First-principles data

r²SCAN+rVV10 predicts that In2SnBr6 (P21/c) has an E_form of -0.8 eV per atom.

r2SCAN predicts that hexagonal Ga₂S₃ has a r2SCAN electronic dielectric constant of 5.46. Experimentally, Ga2S3 (γ, F-43m) has an electronic permittivity of 5.8 (298 K, infrared reflectivity).

r²SCAN+rVV10 gives orthorhombic TaNiTe₂ (Pmna) (remark: another defect is cheaper) a ΔE for the lowest-energy site swap of two unlike atoms of 2.23 eV.

r2SCAN predicts that triclinic Ba₁₂Ru₃MoO₂₈ (P1) has an atomic volume of 16 Å³/atom.